Formula & Symmetry & Theory & Result & experimental value \\
\hline
NaTmTe$_{2}$ & R-3m & r2SCAN & D$_{calc}$ 6.01 g/cm³; energy relative to the most stable decomposition products -103 meV atom⁻¹ & - \\
ZrVSi & Pnma & PBE & D$_{calc}$ 5.74 g/cm³; energy relative to the most stable decomposition products 30 meV atom⁻¹; E$_{coh}$ per atom 6.11 eV/atom; density of states at the Fermi energy 0.77 per eV per atom & - \\
YHfO$_{3}$F & Fd-3m & r2SCANh & calculated bandgap energy 5.66 eV & - \\
KU2O6 & P4/nmm & r2SCAN & volume per atom 16.8 Å^3/atom & - \\
defect chalcopyrite cadmium gallium selenide & - & HSE06 & calculated bandgap energy 2.44 eV & band gap 2.43 eV (defect chalcopyrite, 298 K) \\
TlCaI$_{3}$ & Pnma & r2SCAN+rVV10 & D$_{calc}$ 5.36 g/cm³; energy relative to the most stable decomposition products 6 meV atom⁻¹; E$_{coh}$ per atom 3.19 eV/atom & - \\
B2 YTl & - & derived from the RPA on formation and cohesion (on PBEsol's orbitals) & E$_{form}$(RPA) of the compound, normalized to one Tl atom -0.90 eV & - \\
Be$_{3}$(SO$_{4}$)$_{2}$Cl$_{2}$ & I-4 & HSE06 & calculated bandgap energy 8.25 eV & - \\
Na$_{5}$MgSiAs & P-3m1 & PBE & formation energy -0.22 eV/atom & - \\
BaGdAuSe$_{3}$ & Cmcm & r2SCAN & D$_{calc}$ 7.39 g/cm³; energy relative to the most stable decomposition products 15 meV atom⁻¹; E$_{coh}$ per atom 4.58 eV/atom & - \\
Cs$_{6}$Cr$_{5}$S$_{8}$ & I4mm & r2SCAN & volume per atom 30.3 Å^3/atom & - \\
Cd13Sb10 & P-1 & r2SCAN+rVV10 & volume per atom 28.0 Å^3/atom & - \\
BaSrHg2O4 & C2/m & HSE06 & calculated bandgap energy 3.96 eV & - \\
GdCu$_{2}$I$_{4}$Br & I4/m & r2SCAN+rVV10 & formation energy -0.92 eV/atom & - \\
YCo$_{3}$B$_{2}$ & P6/mmm & PBE & D$_{calc}$ 7.31 g/cm³; energy relative to the most stable decomposition products -13 meV atom⁻¹; E$_{coh}$ per atom 5.78 eV/atom; density of states at the Fermi energy 0.52 per eV per atom & - \\
ScCuSn & R3m & PBE & formation energy -0.54 eV/atom & - \\
LaSc2UO6 & Pmc21 & r2SCAN+U & D$_{calc}$ 7.06 g/cm³; energy relative to the most stable decomposition products 23 meV atom⁻¹ & - \\
KNaCr$_{2}$F$_{6}$ & Pc & PBE & net magnetization 0.80 μB/atom & - \\
Cd$_{2}$HfF$_{8}$ & I-42m & r2SCAN+rVV10 & incompressibility 115 GPa & - \\
CsCdBrCl$_{2}$ & P4/mmm & r2SCAN with spin-orbit coupling & VB-edge spin splitting Δ$_{v}$ from r2SCAN 0.000 meV; α$_{R}$ (VBM, r2SCAN) 0.00 eV Å; r2SCAN spin splitting at the conduction band minimum 0.000 meV; Rashba parameter at the conduction band minimum (r2SCAN) 0.00 eV Å; valley splitting at the valence band maximum (r2SCAN) 0.000 meV & - \\
ZnCoMn$_{2}$F$_{8}$ & Immm & PBE & formation energy -2.16 eV/atom & - \\
CaCo4O5 & C2/c & r2SCAN+U & formation energy -1.58 eV/atom & - \\
Ba$_{2}$LuGaO$_{5}$ & Cmcm & HSE06 & formation energy -2.84 eV/atom & - \\
KPt$_{2}$B$_{2}$ & I4/mmm & r2SCAN & net magnetization 0.00 μB/atom & - \\